Computed values

When K2WO4 [C2/m] is calculated with r2SCAN, the modulus of rigidity (G) is 10 GPa and the modulus of elasticity is 27 GPa.

When tetragonal Lu5Ni2Sb [I4/mcm] is calculated with r2SCAN, the modulus of rigidity (G) is 27 GPa and the modulus of elasticity is 72 GPa.